DFT results

Crystal & Symmetry & Case & measured & Theory & Remark & Result \\
\hline
D019 SnFe$_3$ & - & +1.2% biaxial strain in the (0001) plane & unstrained SnFe3 (Ni3Sn type (D0_19), P63/mmc): a = 5.458, c = 4.361 Å (X-ray diffraction) & DFT (r2SCAN) & - & lattice constant a 5.548 Å; lattice constant c 4.320 Å; density 8.255 g/cm³; mean distance to the nearest neighbour 2.561 Å; shortest distance from Sn to its first shell of neighbours 2.779 Å; longest distance from Sn to its first shell of neighbours 2.791 Å \\
PdO$_2$F & C222$_1$, No. 20 & - & - & DFT (r2SCAN) & doubtful: two programs disagree under PBEsol & lattice constant a 5.639 Å \\
BeTe & F$\bar{4}$3m, No. 216 & - & a = 5.626 Å (sphalerite, 298 K), density = 5.09 g/cm³ & DFT (r2SCAN) & - & lattice constant a 5.657 Å; density 5.012 g/cm³; mean distance to the nearest neighbour 2.450 Å; shortest distance from Be to its first shell of neighbours 2.450 Å; longest distance from Be to its first shell of neighbours 2.450 Å \\
SiSSe & Ima2, No. 46 & +2% biaxial strain in the (010) plane & unstrained SiSSe (phase not stated): density = 2.67 g/cm³ (orthorhombic, shock-synthesised, X-ray density) & HSE06+D3 & - & lattice constant a 5.794 Å; lattice constant b 10.27 Å; lattice constant c 5.843 Å; density 2.657 g/cm³; mean distance to the nearest neighbour 2.186 Å; shortest distance from Se to its first shell of neighbours 2.275 Å \\
AgSO$_4$ & P$\bar{1}$, No. 2 & +1.5% biaxial strain in the (010) plane & - & DFT (r2SCAN) & - & lattice constant a 4.784 Å; lattice constant b 4.741 Å; lattice constant c 8.335 Å; density 4.055 g/cm³; mean distance to the nearest neighbour 1.593 Å; shortest distance from S to its first shell of neighbours 1.471 Å \\
WN$_2$ & Fd$\bar{3}$m, No. 227 & - & WN2 (phase not stated): density = 7.7 g/cm³ (298 K) & DFT (r2SCAN) & - & lattice constant a 8.528 Å; density 4.538 g/cm³; mean distance to the nearest neighbour 1.846 Å; shortest distance from W to its first shell of neighbours 1.846 Å; longest distance from W to its first shell of neighbours 1.846 Å \\
15R-ZnS & R3m, No. 160 & +1.2% uniaxial strain along [11-20] & unstrained ZnS (15R, R3m): a = 3.82, c = 46.8 Å (hexagonal axes); unstrained ZnS (phase not stated): density = 4.05 g/cm³ & DFT (r2SCAN) & - & lattice constant a 3.805 Å; lattice constant c 46.70 Å; density 4.111 g/cm³; mean distance to the nearest neighbour 2.335 Å; shortest distance from S to its first shell of neighbours 2.333 Å; longest distance from S to its first shell of neighbours 2.341 Å \\
TaLuS$_4$ & C2/c, No. 15 & - & - & hybrid DFT (HSE06) & - & lattice constant a 7.779 Å; lattice constant b 13.39 Å; lattice constant c 6.061 Å; density 6.370 g/cm³; mean distance to the nearest neighbour 2.421 Å; β of the conventional cell 126.9 ° \\
V$_2$HfBaO$_8$ & P$\bar{3}$m1, No. 164 & - & - & DFT (r2SCAN) & - & lattice constant a 5.614 Å; lattice constant c 7.292 Å; density 4.552 g/cm³; mean distance to the nearest neighbour 1.819 Å; shortest distance from Ba to its first shell of neighbours 2.838 Å; longest distance from Ba to its first shell of neighbours 2.838 Å \\
Co$_2$Si$_3$ & P$\bar{3}$m1, No. 164 & - & - & DFT (r2SCAN) & - & lattice constant a 3.805 Å; lattice constant c 4.611 Å; density 5.806 g/cm³; mean distance to the nearest neighbour 2.264 Å \\
Ti2VZn & Cmmm & - & - & DFT (PBEsol) & - & lattice constant a 4.408 Å; lattice constant b 4.409 Å; lattice constant c 6.110 Å; density 5.931 g/cm³; mean distance to the nearest neighbour 2.660 Å; mean distance from V to its 8 nearest neighbours 2.637 Å \\
Li$_5$HF$_4$ & R$\bar{3}$m, No. 166 & +3% biaxial strain in the (0001) plane & - & DFT (r2SCAN) & - & lattice constant a 2.907 Å; lattice constant c 34.36 Å; density 2.212 g/cm³; mean distance to the nearest neighbour 2.030 Å; shortest distance from F to its first shell of neighbours 2.027 Å; longest distance from F to its first shell of neighbours 2.028 Å \\